r2SCAN+rVV10 run on monoclinic BaSnP₂S₆ (Pc, no. 7) finished: modulus of rigidity = 12.2 GPa, Young's modulus E = 31.5 GPa
r2SCAN+rVV10 run on monoclinic CaSbO₂I (P2₁/m, no. 11) finished: modulus of rigidity = 18 GPa, Young's modulus E = 48.2 GPa
r2SCAN run on skutterudite CeRu₄P₁₂ finished: modulus of rigidity = 119 GPa, Young's modulus E = 292 GPa
r2SCAN+rVV10 run on K4Hf3Se14 (C2/c) finished: modulus of rigidity = 7.4 GPa, Young's modulus E = 19.7 GPa